First-principles data

loss of one H atom from adsorbed CH$_3$CH(CH$_3$)OH to the Mo(110) surface, leaving CH$_3$C(CH$_3$)OH* and H*, at an oxygen precoverage of 10.7 atoms per nm², cell cross-section 1.12 nm^2 / harmonic transition-state theory on RPBE//rev-vdW-DF2 (remark: the layer has a lower arrangement that the search missed; any barrier to entering the layer is left out; may be too fast, as any rise to the separated fragments isn't counted) / log10 of the reaction probability per collision from the gas (300 °C, if the layer doesn't block it) -17.3
step CH$_3$CH$_2$OH* → CH$_3$CHOH* + H* on COD-precovered Ru(0001) (1.3 COD/nm²), 1.59 nm² cell, cod: 1,5-cyclooctadiene / harmonic transition-state theory on rev-vdW-DF2 (remark: this method missed its lab check on clean surfaces' barriers; any barrier to entering the layer is left out) / log10 of the reaction probability per collision from the gas (300 °C, if the layer doesn't block it) -3.9